La2Zn2Si3 (Cmcm, #63); DFT-r2SCAN; mean Bader basin volume (La): 22.1 Å³; mean Bader basin volume (Zn): 16.5 Å³; mean Bader basin volume (Si): 22.3 Å³
CsK3ZnBi2 (P63/mmc); r²SCAN+rVV10; mean Bader basin volume (Cs): 45.5 Å³; mean Bader basin volume (K): 26.2 Å³; mean Bader basin volume (Zn): 31.1 Å³; mean Bader basin volume (Bi): 67.8 Å³
MgScSe2 (P-3m1, #164); DFT-r2SCAN; mean Bader basin volume (Mg): 6.0 Å³; mean Bader basin volume (Sc): 11.6 Å³; mean Bader basin volume (Se): 32.0 Å³
MgMnCm2O6 (P21/c, #14); r²SCAN+U; mean Bader basin volume (Mg): 4.4 Å³; mean Bader basin volume (Mn): 6.5 Å³; mean Bader basin volume (Cm): 16.1 Å³; mean Bader basin volume (O): 11.8 Å³
calcium hydrosulfide (P-3m1, #164); r²SCAN+rVV10; mean Bader basin volume (Ca): 13.9 Å³; mean Bader basin volume (H): 6.6 Å³; mean Bader basin volume (S): 33.7 Å³
VMn2Ga5 (I4/mmm, #139); DFT-r2SCAN; mean Bader basin volume (V): 11.8 Å³; mean Bader basin volume (Mn): 12.5 Å³; mean Bader basin volume (Ga): 15.8 Å³
Ba6Rh2Pd (P-31m, #162); DFT-r2SCAN; mean Bader basin volume (Ba): 39.7 Å³; mean Bader basin volume (Rh): 43.3 Å³; mean Bader basin volume (Pd): 48.5 Å³
Y3PdPtAgIn3 (P-6, #174); DFT-r2SCAN; mean Bader basin volume (Y): 15.8 Å³; mean Bader basin volume (Pd): 26.7 Å³; mean Bader basin volume (Pt): 29.1 Å³; mean Bader basin volume (Ag): 22.6 Å³; mean Bader basin volume (In): 24.4 Å³
Y3Ir7B2 (R-3m, #166); DFT-r2SCAN; mean Bader basin volume (Y): 13.9 Å³; mean Bader basin volume (Ir): 19.0 Å³; mean Bader basin volume (B): 6.7 Å³
RbNpF6 (R-3, #148); r²SCAN+U; mean Bader basin volume (Rb): 25.7 Å³; mean Bader basin volume (Np): 14.9 Å³; mean Bader basin volume (F): 16.1 Å³
Fr2KTaPo4 (I-42m, #121); r²SCAN+rVV10; mean Bader basin volume (Fr): 45.4 Å³; mean Bader basin volume (K): 25.4 Å³; mean Bader basin volume (Ta): 21.1 Å³; mean Bader basin volume (Po): 60.5 Å³
Cs2PaIBr5 (I4mm, #107); r²SCAN+rVV10; mean Bader basin volume (Cs): 40.1 Å³; mean Bader basin volume (Pa): 20.6 Å³; mean Bader basin volume (I): 47.9 Å³; mean Bader basin volume (Br): 40.6 Å³
ZrNb5 (Cmmm, #65); DFT-r2SCAN; mean Bader basin volume (Zr): 16.4 Å³; mean Bader basin volume (Nb): 19.3 Å³
Sr2MnO4 (P21/c, #14); r²SCAN+U; mean Bader basin volume (Sr): 16.7 Å³; mean Bader basin volume (Mn): 8.6 Å³; mean Bader basin volume (O): 15.4 Å³
Sc2CoRh (Fm-3m, #225); DFT-r2SCAN; mean Bader basin volume (Sc): 10.4 Å³; mean Bader basin volume (Co): 18.8 Å³; mean Bader basin volume (Rh): 24.9 Å³
SrNiAs (P63/mmc, #194); DFT-r2SCAN; mean Bader basin volume (Sr): 18.8 Å³; mean Bader basin volume (Ni): 18.4 Å³; mean Bader basin volume (As): 27.4 Å³
SrCuInP2 (C2/m, #12); DFT-r2SCAN; mean Bader basin volume (Sr): 20.0 Å³; mean Bader basin volume (Cu): 15.7 Å³; mean Bader basin volume (In): 23.0 Å³; mean Bader basin volume (P): 31.3 Å³
Ce(AsO4)F (Pnma); DFT-r2SCAN; mean Bader basin volume (Ce): 15.1 Å³; mean Bader basin volume (As): 7.9 Å³; mean Bader basin volume (O): 16.0 Å³; mean Bader basin volume (F): 15.5 Å³
Ta2V4Si3C3 (C2/c, #15); DFT-r2SCAN; mean Bader basin volume (Ta): 12.6 Å³; mean Bader basin volume (V): 8.8 Å³; mean Bader basin volume (Si): 17.0 Å³; mean Bader basin volume (C): 10.6 Å³
FrHBrCl (Pm); r²SCAN+rVV10; mean Bader basin volume (Fr): 43.6 Å³; mean Bader basin volume (H): 3.3 Å³; mean Bader basin volume (Br): 44.0 Å³; mean Bader basin volume (Cl): 35.8 Å³
Ti4SnPN2 (P-6m2); DFT-r2SCAN; mean Bader basin volume (Ti): 9.3 Å³; mean Bader basin volume (Sn): 25.5 Å³; mean Bader basin volume (P): 19.0 Å³; mean Bader basin volume (N): 12.1 Å³
Cr3C2 (Cmcm); DFT-r2SCAN; mean Bader basin volume (Cr): 8.8 Å³; mean Bader basin volume (C): 9.7 Å³
C10H6Te2 (P-1, #2); r²SCAN+rVV10; mean Bader basin volume (C): 11.4 Å³; mean Bader basin volume (H): 6.2 Å³; mean Bader basin volume (Te): 36.6 Å³
Na2MgInF7 (Pnma, #62); DFT-r2SCAN; mean Bader basin volume (Na): 8.4 Å³; mean Bader basin volume (Mg): 4.4 Å³; mean Bader basin volume (In): 11.0 Å³; mean Bader basin volume (F): 15.2 Å³
Ba3InGe (C2/m, #12); DFT-r2SCAN; mean Bader basin volume (Ba): 34.5 Å³; mean Bader basin volume (In): 52.9 Å³; mean Bader basin volume (Ge): 44.6 Å³
MgRh4Ge6 (I-42m, #121); DFT-r2SCAN; mean Bader basin volume (Mg): 6.7 Å³; mean Bader basin volume (Rh): 19.0 Å³; mean Bader basin volume (Ge): 17.5 Å³
Pt6CuSb (P4/mmm, #123); DFT-r2SCAN; mean Bader basin volume (Pt): 16.5 Å³; mean Bader basin volume (Cu): 10.1 Å³; mean Bader basin volume (Sb): 14.8 Å³
Y3Rh9In3Si2 (P-62m); DFT-r2SCAN; mean Bader basin volume (Y): 14.1 Å³; mean Bader basin volume (Rh): 19.5 Å³; mean Bader basin volume (In): 16.2 Å³; mean Bader basin volume (Si): 10.6 Å³
C7H11NO3S (Cc, #9); r²SCAN+rVV10; mean Bader basin volume (C): 7.9 Å³; mean Bader basin volume (H): 6.0 Å³; mean Bader basin volume (O): 16.6 Å³; mean Bader basin volume (N): 11.3 Å³; mean Bader basin volume (S): 5.7 Å³
Ti5Nb2Au (I4/mmm, #139); DFT-r2SCAN; mean Bader basin volume (Ti): 12.9 Å³; mean Bader basin volume (Nb): 22.4 Å³; mean Bader basin volume (Au): 26.7 Å³
YPuAs2 (R-3m, #166); DFT-r2SCAN; mean Bader basin volume (Y): 15.8 Å³; mean Bader basin volume (Pu): 21.8 Å³; mean Bader basin volume (As): 32.3 Å³
Y4PdAg (F-43m); DFT-r2SCAN; mean Bader basin volume (Y): 20.9 Å³; mean Bader basin volume (Pd): 34.8 Å³; mean Bader basin volume (Ag): 33.8 Å³